Computed values

Within RPBE, Ni segregant at the N-terminated Rh(111)/TiN(111) coincidence interface (one solute atom per 1.00 nm², with TiN strained -0.4% and -0.4% to fit a 16:13 surface-cell match at 13.9° rotation) (remark: not checked against measurements; an idealized interface, with no sites tried inside the TiN) is found to have a solute binding energy at the most stable site relative to a substitutional site in bulk Rh, negative if bound of -0.37 eV.
Pt solute atom at the [1-10]-axis Σ11 symmetric tilt CSL boundary on the (113) plane of fcc Rh (Γ = 1/0.84 atoms/nm²) was studied in GGA-PBEsol (remark: the same calculation in r2SCAN missed its lab check), where its solute binding energy at the most stable site relative to a substitutional site in bulk Rh, negative if bound equals -0.11 eV.